{"compound": "salesite CuHIO₄", "system": "300 K", "method": "r2SCAN+rVV10", "frequency below which heat is carried in 100 nm grains (50%) [cm-1]": 60, "frequency below which heat is carried in 100 nm grains (90%) [cm-1]": 181}
{"compound": "barium indium osmium oxide Ba₂InOsO₆", "space_group": "Fm3̄m, #225", "system": "600 K", "method": "DFT (r2SCAN)", "frequency below which heat is carried in 100 nm grains (50%) [cm-1]": 82, "frequency below which heat is carried in 100 nm grains (90%) [cm-1]": 268}
{"compound": "AsGeP", "space_group": "C2, #5", "system": "300 K", "method": "r2SCAN+rVV10", "frequency below which heat is carried in 100 nm grains (50%) [cm-1]": 55, "frequency below which heat is carried in 100 nm grains (90%) [cm-1]": 119}
{"compound": "cesium gold bismuth antimonide Cs₄Au₂BiSb", "space_group": "Amm2, #38", "system": "300 K", "method": "r2SCAN+rVV10", "frequency below which heat is carried in 100 nm grains (50%) [cm-1]": 19, "frequency below which heat is carried in 100 nm grains (90%) [cm-1]": 61}
{"compound": "orthorhombic LiMgN", "system": "300 K", "method": "DFT (r2SCAN)", "frequency below which heat is carried in 100 nm grains (50%) [cm-1]": 155, "frequency below which heat is carried in 100 nm grains (90%) [cm-1]": 326}
{"compound": "silver gold selenide AgAuSe₄", "space_group": "P2/c, #13", "system": "600 K", "method": "DFT (r2SCAN)", "frequency below which heat is carried in 100 nm grains (50%) [cm-1]": 27, "frequency below which heat is carried in 100 nm grains (90%) [cm-1]": 74}
{"compound": "indium telluride In₇Te₁₀", "space_group": "R32, #155", "system": "300 K", "method": "r2SCAN+rVV10", "frequency below which heat is carried in 100 nm grains (50%) [cm-1]": 17, "frequency below which heat is carried in 100 nm grains (90%) [cm-1]": 51}
{"compound": "lithium strontium iron nitride LiSr₂Fe₂N₃", "space_group": "C2/c, #15", "system": "300 K", "method": "DFT (r2SCAN)", "frequency below which heat is carried in 100 nm grains (50%) [cm-1]": 78, "frequency below which heat is carried in 100 nm grains (90%) [cm-1]": 177}
{"compound": "Tl2Nb6VCl18", "space_group": "R-3", "system": "at 600 K", "method": "r2SCAN+U", "frequency below which heat is carried in 100 nm grains (50%) [cm-1]": 68, "frequency below which heat is carried in 100 nm grains (90%) [cm-1]": 230}
{"compound": "molybdenum chromium silicide MoCr₂Si₆", "space_group": "C222, #21", "system": "300 K", "method": "DFT (r2SCAN)", "frequency below which heat is carried in 100 nm grains (50%) [cm-1]": 165, "frequency below which heat is carried in 100 nm grains (90%) [cm-1]": 307}
{"compound": "Ba2PtTiO6", "space_group": "Fm-3m", "system": "at 600 K", "method": "DFT (r2SCAN)", "frequency below which heat is carried in 100 nm grains (50%) [cm-1]": 86, "frequency below which heat is carried in 100 nm grains (90%) [cm-1]": 287}
{"compound": "As₂O₉Zr₂", "space_group": "Cmce, #64", "system": "300 K", "method": "DFT (r2SCAN)", "frequency below which heat is carried in 100 nm grains (50%) [cm-1]": 85, "frequency below which heat is carried in 100 nm grains (90%) [cm-1]": 285}
{"compound": "Ba₂Ge₂O₇Zn", "space_group": "P4̄2₁m, #113", "system": "600 K", "method": "DFT (r2SCAN)", "frequency below which heat is carried in 100 nm grains (50%) [cm-1]": 45, "frequency below which heat is carried in 100 nm grains (90%) [cm-1]": 355}
{"compound": "lithium strontium niobium oxide Li₆Sr₃Nb₂O₁₁", "space_group": "Pmma, #51", "system": "300 K", "method": "DFT (r2SCAN)", "frequency below which heat is carried in 100 nm grains (50%) [cm-1]": 68, "frequency below which heat is carried in 100 nm grains (90%) [cm-1]": 197}
{"compound": "potassium gadolinium copper selenide KGd₂CuSe₄", "space_group": "Cmcm, #63", "system": "300 K", "method": "r2SCAN+rVV10", "frequency below which heat is carried in 100 nm grains (50%) [cm-1]": 46, "frequency below which heat is carried in 100 nm grains (90%) [cm-1]": 108}
{"compound": "barium scandium sulfide BaSc₂S₄", "space_group": "Pnma, #62", "system": "300 K", "method": "DFT (r2SCAN)", "frequency below which heat is carried in 100 nm grains (50%) [cm-1]": 73, "frequency below which heat is carried in 100 nm grains (90%) [cm-1]": 199}